First-principles data

According to RPBE on rescaled r²SCAN geometries, He trapped at a vacancy of Si in IrSi (Pnma) (He next to 6 Ir and 2 Si, including the vacancy's formation, He taken from He gas, removed Si referred to the pure element) (remark: not checked against measurements) has a solution energy E_sol excluding zero-point energy of 4.89 eV and a solution energy E_sol with r²SCAN ZPE of 4.96 eV.
At the rev-vdW-DF2 on r²SCAN+rVV10 geometries level, one Ar atom in WO3 in non-crystalline form (most stable site in a single supercell, center 3.2 Å from the nearest unperturbed host atom, shortest guest–host distance d(Ar–O) = 3.26 Å) (remark: not checked against measurements; a learned potential made the glass; bonds of the glass change; its cells are open ones, with large voids; counted from a lower form of the glass) shows a solution energy (relative to the free gas, negative if bound) of -0.21 eV.
At the RPBE on r²SCAN geometries level, an In atom occupying a Ta lattice site (InTa) in tantalum mononitride (P-6m2) (element-rich limits at μi = μi(pure element) or where a vacancy formation energy reaches zero, other compounds neglected) (remark: not checked against measurements) shows a solution energy of In under Ta-rich conditions, relative to bulk In of 5.08 eV and a solution energy of In under N-rich conditions, relative to bulk In of 3.19 eV.
According to r²SCAN+rVV10 on r²SCAN geometries, amorphous Zr2Al2O7 with one added Sn atom (total cell charge 0, mean over cells of the lowest-energy site) (remark: not checked against measurements; a learned potential made the glass; charge or spin leaves the guest in some cells) has a dissolution energy relative to bulk Sn of 2.83 eV and a solution energy relative to an isolated Sn atom of -0.56 eV.
According to PBE0-D3(BJ) on r²SCAN+rVV10 geometries, one Ar atom in CaMgSi2O6 in non-crystalline form (most stable site in a single supercell, center 2.42 Å from the nearest unperturbed host atom, shortest guest–host distance d(Ar–O) = 2.70 Å) (remark: not checked against measurements; a learned potential made the glass) has a solution energy (relative to the free gas, negative if bound) of 0.67 eV.
At the optB86b-vdW on r²SCAN geometries level, Rh on Hf's site in HfC (Fm-3m) (remark: not checked against measurements) shows a defect formation energy of dissolved Rh, chemical potentials fixed by bulk Rh and bulk Hf of 4.45 eV.
At the PBEsol on r²SCAN geometries level, amorphous GeSe with one added Rh atom (defect charge -1, EF at mid-gap, mean over cells (lowest-energy site in each)) (remark: not checked against measurements; a learned potential made the glass; charge or spin leaves the guest in some cells; an electronic state is unsure) shows a dissolution energy relative to bulk Rh of -0.80 eV and a solution energy relative to an isolated Rh atom of -7.48 eV.
At the r²SCAN+rVV10 on r²SCAN geometries level, amorphous Si2N2O with one added Rh atom (defect charge -1, EF at mid-gap, mean over cells (lowest-energy site in each)) (remark: not checked against measurements; a learned potential made the glass) shows a dissolution energy relative to bulk Rh of 1.67 eV and a solution energy relative to an isolated Rh atom of -4.12 eV.
According to r2SCAN meta-GGA, an Y atom occupying a Ta lattice site (YTa) in N5Ta4 (I4/m) (remark: not checked against measurements) has a defect formation energy of dissolved Y, chemical potentials fixed by bulk Y and bulk Ta of -0.51 eV.
According to RPBE on rescaled r²SCAN geometries, O trapped at a vacancy of C in titanium monocarbide (Fm-3m) (O neighboring 6 Ti, incl. C vacancy formation, μ_O from O2(g), μ_C from pure C) (remark: not checked against measurements) has a solution energy E_sol excluding zero-point energy of -3.80 eV and a solution energy E_sol with r²SCAN ZPE of -3.77 eV.
According to r2SCAN meta-GGA, Mn on Mo's site in MoSi2 (I4/mmm) (rich limits set by the pure elements or spontaneous vacancies, ignoring other compounds) (remark: not checked against measurements; may not be converged with the cell's size) has a solution energy of Mn under Mo-rich conditions, relative to bulk Mn of 1.33 eV and a solution energy of Mn under Si-rich conditions, relative to bulk Mn of -0.08 eV.
At the optB86b-vdW on r²SCAN geometries level, Mg on V's site in V2N (P-31m) (remark: not checked against measurements) shows a defect formation energy of dissolved Mg, chemical potentials fixed by bulk Mg and bulk V of 1.65 eV.
At the PBEsol on r²SCAN geometries level, a Mg atom occupying an Al lattice site (MgAl) in Al3Ni2 (P-3m1) (most stable of the symmetry-inequivalent sites, chemical-potential limits from the pure elements or the onset of spontaneous vacancies, other compounds neglected) (remark: not checked against measurements) shows a solution energy of Mg under Ni-rich conditions, relative to bulk Mg of 0.05 eV and a solution energy of Mg under Al-rich conditions, relative to bulk Mg of 1.09 eV.
At the RPBE on rescaled r²SCAN geometries level, a Br interstitial defect (Br(i)) in tungsten carbide (P-6m2) (minimum-energy configuration, Br uptake from Br2 gas) (remark: not checked against measurements; the small cell strains the interstitial, raising its energy) shows a solution energy E_sol excluding zero-point energy of 10.89 eV and a solution energy E_sol with r²SCAN ZPE of 10.94 eV.
At the optB86b-vdW on r²SCAN geometries level, a Sb atom occupying a C lattice site (SbC) in tantalum hemicarbide (P-3m1) (element-rich limits at μi = μi(pure element) or where a vacancy formation energy reaches zero, other compounds neglected) (remark: not checked against measurements) shows a solution energy of Sb under Ta-rich conditions, relative to bulk Sb of 6.66 eV and a solution energy of Sb under C-rich conditions, relative to bulk Sb of 8.65 eV.
At the r²SCAN+rVV10 on r²SCAN geometries level, amorphous As2Se3 with one added Co atom (total cell charge 0, mean over cells of the lowest-energy site) (remark: not checked against measurements; a learned potential made the glass; the guest binds to a flaw of the glass in some cells) shows a dissolution energy relative to bulk Co of -0.26 eV and a solution energy relative to an isolated Co atom of -5.15 eV.
At the r2SCAN meta-GGA level, a Ga atom occupying a N lattice site (GaN) in dititanium nitride (P4_2/mnm) (element-rich limits at μi = μi(pure element) or where a vacancy formation energy reaches zero, other compounds neglected) (remark: not checked against measurements) shows a solution energy of Ga under Ti-rich conditions, relative to bulk Ga of 2.37 eV and a solution energy of Ga under N-rich conditions, relative to bulk Ga of 6.77 eV.
At the PBEsol on r²SCAN geometries level, an extra Zn atom in hydrogenated amorphous silicon, with 10% H (charge 0, mean over cells' lowest sites) (remark: not checked against measurements; a learned potential made the glass; the glass settled further in some cells) shows a dissolution energy relative to bulk Zn of -0.13 eV and a solution energy relative to an isolated Zn atom of -1.71 eV.
According to r²SCAN+rVV10 on rescaled r²SCAN geometries, Cl trapped at a vacancy of O in iridium dioxide (P4_2/mnm) (Cl neighboring 3 Ir and 5 O, vacancy creation included, reference states: Cl2(g) for added Cl, elemental oxygen for removed O) (remark: not checked against measurements) has a solution energy E_sol excluding zero-point energy of 3.03 eV and a solution energy E_sol with r²SCAN ZPE of 3.08 eV.
At the rev-vdW-DF2 on r²SCAN+rVV10 geometries level, one Ne atom in TiSi2O6 in non-crystalline form (most stable site in a single supercell, center 3.12 Å from the nearest unperturbed host atom, shortest guest–host distance d(Ne–O) = 3.12 Å) (remark: not checked against measurements; a learned potential made the glass) shows a solution energy (relative to the free gas, negative if bound) of -0.11 eV.
At the RPBE on r²SCAN geometries level, an Y atom occupying an Al lattice site (YAl) in niobium trialuminide (I4/mmm) (most stable of the symmetry-inequivalent sites, chemical-potential limits from the pure elements or the onset of spontaneous vacancies, other compounds neglected) (remark: not checked against measurements) shows a solution energy of Y under Nb-rich conditions, relative to bulk Y of 1.17 eV and a solution energy of Y under Al-rich conditions, relative to bulk Y of 1.73 eV.
At the RPBE on rescaled r²SCAN geometries level, P trapped at a vacancy of Ti in titanium disilicide (Cmcm) (P neighboring 8 Si, incl. Ti vacancy formation, μ_P from P2(g), μ_Ti from pure Ti) (remark: not checked against measurements) shows a solution energy E_sol excluding zero-point energy of 3.37 eV and a solution energy E_sol with r²SCAN ZPE of 3.40 eV.
According to RPBE on r²SCAN geometries, a Bi interstitial defect (Bi(i)) in N6Ta5 (P6_3/mcm) (remark: not checked against measurements; it pushes an atom of Ta off its site) has a dissolution energy of Bi, referenced to bulk Bi of 7.83 eV.
At the RPBE on rescaled r²SCAN geometries level, an O interstitial defect (O(i)) in hafnium diboride (P6/mmm) (preferred site, O with 1 B nearest neighbors, H2O as O source and H2 as by-product) (remark: not checked against measurements) shows a solution energy E_sol excluding zero-point energy of 4.65 eV and a solution energy E_sol with r²SCAN ZPE of 4.49 eV.